[PET-OMAD-S (machine-learned potential)] As1 In2 P1 (space group P3m1): Voigt–Reuss–Hill shear modulus = 26.98 GPa, polycrystalline Young's modulus (Hill) = 70.22 GPa, C11 = 96.31 GPa, C12 = 44.51 GPa, C13 = 34.01 GPa, C33 = 112.1 GPa
[PBEsol] zinc-blende AlAs (space group F-43m): directionally averaged hole effective mass (harmonic mean) = 0.228 mₑ, Voigt–Reuss–Hill shear modulus = 39.58 GPa, polycrystalline Young's modulus (Hill) = 100.4 GPa, C11 = 108.1 GPa, C12 = 54.40 GPa [observed: shear modulus = 44 GPa, Young's modulus = 116 GPa, C11 = 119.3 GPa (zinc blende, 300 K), C12 = 57.5 GPa (zincblende)]
[PBEsol] CsCl-type ScCu: Γ-point frequency of the computational cell's topmost phonon branch = 232.5 1/cm, ν_VRH = 0.308, polycrystalline longitudinal sound velocity = 5.369 km/s, aggregate shear-wave velocity VS = 2.826 km/s, θD from the mean sound velocity = 369.7 K
[LDA] A15 Mo₃Ga, in the unit cell of Mo₃Al: density of electronic states g(E) within roughly 0.2 eV on either side of the Fermi level = 0.451 states/eV per atom